First-principles data

Nb6WPd (I4/mmm) | r²SCAN+rVV10 | DOS near EF (about ±0.2 eV): 0.715 states/eV per atom
V2Pd2C (R-3m), (10-11) surface, 9.8 Å film | r2SCAN meta-GGA | DOS near EF (about ±0.2 eV): 0.806 states/eV per atom
tetragonal Mo8Ru (110) surface (I4/mmm, no. 139), 13.2 Å thin film | r2SCAN meta-GGA (remark: doubtful) | DOS near EF (about ±0.2 eV): 0.975 states/eV per atom
rhombohedral CoNiCu2 (11-20) surface (R-3m, no. 166), 7.4 Å thin film | optB88-vdW | DOS near EF (about ±0.2 eV): 0.977 states/eV per atom | spin polarization P close to the Fermi level: -60.61 % | largest atomic spin magnetic moment: 1.772 μB
tetragonal Zr2TaGe2 (100) surface (P4/mbm, no. 127), 6.9 Å thin film | r²SCAN+SOC | DOS near EF (about ±0.2 eV): 0.902 states/eV per atom
rhombohedral Fe2Co3 (0001) surface (R-3m, no. 166), 8.1 Å thin film | HSE06 hybrid DFT | DOS near EF (about ±0.2 eV): 0.173 states/eV per atom | spin polarization P close to the Fermi level: 11.50 % | largest atomic spin magnetic moment: 3.247 μB
Co3Ni2Ag (P-6m2), (11-20) surface, 7.6 Å film | GGA-PBEsol | DOS near EF (about ±0.2 eV): 1.177 states/eV per atom | spin polarization P close to the Fermi level: -75.15 % | largest atomic spin magnetic moment: 1.935 μB
cubic Ba2As (110) surface (Fm-3m, no. 225), 13.6 Å thin film | GGA-PBEsol | DOS near EF (about ±0.2 eV): 0.858 states/eV per atom
MoIr, (110) thin film, parent-cubic {100} orientation, thickness of about 10 Å, with replacement of the outermost iridium by rhodium | r2SCAN meta-GGA | DOS near EF (about ±0.2 eV): 0.908 states/eV per atom
orthorhombic Y3AsS2 (100) surface (Immm, no. 71), 7.9 Å thin film | HSEsol | DOS near EF (about ±0.2 eV): 0.364 states/eV per atom
monoclinic NbWMoSe6 (Cm, no. 8), two-dimensional crystal, 1L | r²SCAN+D3(BJ) | DOS near EF (about ±0.2 eV): 0.472 states/eV per atom
Ti4AgZn, (110) thin film, ~8 Å thick, outermost Ag replaced by Cu | GGA-PBEsol | DOS near EF (about ±0.2 eV): 0.995 states/eV per atom | spin polarization P close to the Fermi level: 15.51 % | largest atomic spin magnetic moment: 0.832 μB
orthorhombic NbAu2 (001) surface (Cmcm, no. 63), 12.0 Å thin film | GGA-PBEsol | DOS near EF (about ±0.2 eV): 0.555 states/eV per atom
orthorhombic TiW3 (010) surface (Immm, no. 71), 4.4 Å thin film | DFT-LDA | DOS near EF (about ±0.2 eV): 1.250 states/eV per atom
Fe3Si4 (C2/m), (010) surface, 3.6 Å film | MS1 | DOS near EF (about ±0.2 eV): 0.437 states/eV per atom | spin polarization P close to the Fermi level: -5.82 % | largest atomic spin magnetic moment: 2.600 μB
rhombohedral Ba2Pd6GaAs (11-20) surface (R-3m, no. 166), 9.9 Å thin film | GGA-PBEsol | DOS near EF (about ±0.2 eV): 0.585 states/eV per atom
tetragonal Ni6SnTe2 (100) surface (I4mm, no. 107), 7.5 Å thin film | GGA-PBEsol | DOS near EF (about ±0.2 eV): 0.825 states/eV per atom
PtAg, (110) thin film, ~8 Å slab cut parallel to the {100} planes of the cubic parent structure | HSE06 hybrid DFT | DOS near EF (about ±0.2 eV): 0.324 states/eV per atom
hexagonal BaMgAu (P-62m, no. 189) | r2SCAN meta-GGA | DOS near EF (about ±0.2 eV): 0.733 states/eV per atom
Au2Sb (P63/mmc), (0001) surface, 12.8 Å film | TM | DOS near EF (about ±0.2 eV): 0.414 states/eV per atom
tetragonal Ti2TaIr (110) surface (P4/mmm, no. 123), 8.7 Å thin film | DFT-LDA | DOS near EF (about ±0.2 eV): 0.999 states/eV per atom
orthorhombic Pd2B (001) surface (Pnnm, no. 58), 4.7 Å thin film | DFT-LDA | DOS near EF (about ±0.2 eV): 0.456 states/eV per atom
cubic FeRh2In (Fm-3m, no. 225) | vdW-DF-cx | DOS near EF (about ±0.2 eV): 1.094 states/eV per atom | ⟨vF⟩: 1.772 10⁵ m/s | spin polarization P close to the Fermi level: -82.88 % | largest atomic spin magnetic moment: 3.293 μB
trigonal Ta5Mo (10-10) surface (P-3m1, no. 164), 8.0 Å thin film | r²SCAN+SOC | DOS near EF (about ±0.2 eV): 1.230 states/eV per atom
Pd2InGa (P4/mmm), (110) surface, 4.3 Å film | MVS | DOS near EF (about ±0.2 eV): 0.448 states/eV per atom
Sr2Ga3 (Cmcm), (001) surface, 10.8 Å film | GGA-PBEsol | DOS near EF (about ±0.2 eV): 0.661 states/eV per atom
tetragonal WMo2O6 (100) surface (P42/mnm, no. 136), 7.4 Å thin film | GGA-PBEsol | DOS near EF (about ±0.2 eV): 0.410 states/eV per atom
monoclinic PtNi6Zn2 (100) surface (C2/m, no. 12), 11.3 Å thin film | GGA-PBEsol | DOS near EF (about ±0.2 eV): 1.274 states/eV per atom | spin polarization P close to the Fermi level: -58.31 % | largest atomic spin magnetic moment: 0.673 μB
rhombohedral V4W (11-20) surface (R-3m, no. 166), 8.5 Å thin film | DFT-LDA | DOS near EF (about ±0.2 eV): 1.328 states/eV per atom
orthorhombic ordered NbW0.5Mo1.5 (010) surface (Cmmm, no. 65), 20.2 Å thin film | GGA-PBEsol (remark: doubtful) | DOS near EF (about ±0.2 eV): 0.600 states/eV per atom
tetragonal Ca2Pt2Pd2P3 (I-4m2, no. 119) | optB88-vdW | DOS near EF (about ±0.2 eV): 0.417 states/eV per atom
monoclinic K2N2Cl (010) surface (C2/m, no. 12), 6.3 Å thin film | GGA-PBEsol | DOS near EF (about ±0.2 eV): 0.482 states/eV per atom